Calculated properties

| crystal | case | theory | remark | mean adsorption energy per adsorbate (negative if bound) (8.6 per nm²) [eV] |
|---|---|---|---|---|
| rhodium (100) surface with adsorbed NH3 | cell cross-section 1.16 nm^2 | rev-vdW-DF2 | at best metastable in rev-vdW-DF2; a forced packing, past saturation | -0.46 |